First-principles data

With DFT-r2SCAN, we obtain for ZrCu4Si2 in P4_2/mnm, no. 136 a reflectance at 450 nm of 45 %, a reflectance at 550 nm of 47 %, a reflectance at 633 nm of 50 % and a reflectance at 650 nm of 51 %.
With DFT-r2SCAN, we obtain for Ca2La2Pd3 in R-3m, no. 166 a reflectance at 450 nm of 42 %, a reflectance at 550 nm of 50 %, a reflectance at 633 nm of 55 % and a reflectance at 650 nm of 56 %.
Calculations on WCo7 in Fm-3m with DFT-r2SCAN yield a reflectance at 450 nm of 64 %, a reflectance at 550 nm of 67 %, a reflectance at 633 nm of 66 % and a reflectance at 650 nm of 67 %.
Calculations on Sr2MgPd3Sn4 in P-4m2 with DFT-r2SCAN yield a reflectance at 450 nm of 27 %, a reflectance at 550 nm of 58 %, a reflectance at 633 nm of 67 % and a reflectance at 650 nm of 68 %.
Calculations on Ba5MgAg4 in P4/mmm with DFT-r2SCAN yield a reflectance at 450 nm of 53 %, a reflectance at 550 nm of 37 %, a reflectance at 633 nm of 27 % and a reflectance at 650 nm of 26 %.
With DFT-r2SCAN, we obtain for BaPtSn4 in Cmcm, no. 63 a reflectance at 450 nm of 60 %, a reflectance at 550 nm of 62 %, a reflectance at 633 nm of 66 % and a reflectance at 650 nm of 66 %.
With DFT-r2SCAN, we obtain for HfFeCoB2 in I-4m2, no. 119 a reflectance at 450 nm of 52 %, a reflectance at 550 nm of 53 %, a reflectance at 633 nm of 56 % and a reflectance at 650 nm of 56 %.
With DFT-r2SCAN, we obtain for Mg3In2Ga2 in P-1, no. 2 a reflectance at 450 nm of 83 %, a reflectance at 550 nm of 82 %, a reflectance at 633 nm of 81 % and a reflectance at 650 nm of 81 %.
Calculations on La3PdPt2 in R-3c, no. 167 with DFT-r2SCAN yield a reflectance at 450 nm of 34 %, a reflectance at 550 nm of 42 %, a reflectance at 633 nm of 50 % and a reflectance at 650 nm of 52 %.
Calculations on CaMg2Au8 in C2/m, no. 12 with DFT-r2SCAN yield a reflectance at 450 nm of 64 %, a reflectance at 550 nm of 71 %, a reflectance at 633 nm of 74 % and a reflectance at 650 nm of 75 %.
Calculations on AgAu4Ga2 in C2/m with DFT-r2SCAN yield a reflectance at 450 nm of 67 %, a reflectance at 550 nm of 69 %, a reflectance at 633 nm of 71 % and a reflectance at 650 nm of 71 %.
With DFT-r2SCAN, we obtain for YIr12B6 in R-3m, no. 166 a reflectance at 450 nm of 56 %, a reflectance at 550 nm of 58 %, a reflectance at 633 nm of 59 % and a reflectance at 650 nm of 59 %.